Simulation summary

DFT-PBE predicts that hexagonal In₂Bi (P6₃/mmc) has an electronic density of states near the Fermi level (within about 0.2 eV) of 0.426 states/eV per atom. DFT-PBEsol gives a (101)-oriented film of NiFe (ca. 8 Å thick, outermost iron exchanged for platinum) an electronic density of states near the Fermi level (within about 0.2 eV) of 0.942 states/eV per atom, a spin polarization near EF of -54.33 % and a maximum site-projected spin moment of 2.876 μ_B.